r²SCAN+U run on Sr4Ca3HgCo4(PO4)8 in P1 finished: theoretical density = 4.22 g cm⁻³, decomposition energy ΔEd (compound minus competing phases) = 17 meV atom⁻¹
DFT-HSE06 run on LiBiO2 in Pbcm, No. 57 finished: calculated minimum direct band gap = 2.50 eV, calculated fundamental gap including spin–orbit effects = 2.32 eV
B3LYP run on Ba7ScW8O32 in I-4, No. 82 finished: cell volume per atom = 16.9 Å³/atom
DFT-r2SCAN run on EuAu2Hg in Cmcm, No. 63 finished: cell volume per atom = 23.1 Å³/atom
DFT-r2SCAN run on Cd2Sn2As3N in C2, No. 5 finished: cell volume per atom = 24.5 Å³/atom
DFT-HSE06 run on TbBiO2Cl2 in P4mm, No. 99 (remark: 4f levels left out) finished: calculated minimum direct band gap = 4.04 eV, calculated fundamental gap including spin–orbit effects = 3.55 eV
DFT-HSE06 run on SrAg2SiSe4 in I-42m finished: calculated band gap = 0.92 eV
DFT-r2SCAN run on ZrIr2Zn in Fm-3m, No. 225 finished: formation energy = -0.73 eV per atom
DFT-r2SCAN run on OsZn15Sn16As24N8 in P1 finished: formation energy = -0.09 eV per atom
DFT-r2SCAN run on Fe4Si (1 2 1) surface in I4/m, No. 87 finished: surface energy = 2.08 J/m²
DFT-HSE06 run on orthorhombic perovskite scandium aluminate finished: calculated minimum direct band gap = 6.75 eV
r²SCAN+rVV10 run on Na3Fe5O9 (0 1 0) surface in C2/c, No. 15 finished: surface energy = 0.77 J/m²
r²SCAN+rVV10 run on InZr2S4 in Cm finished: K0 = 37 GPa
DFT-r2SCAN run on Hf2Ta3Si4 in P41212 finished: G = 120 GPa, elastic modulus = 298 GPa
r²SCAN+rVV10 run on Ti3SnO8 in Cmmm finished: cell volume per atom = 10.8 Å³/atom
DFT-r2SCAN run on Mg4PtCu in I422, (312) surface finished: surface energy = 1.12 J/m²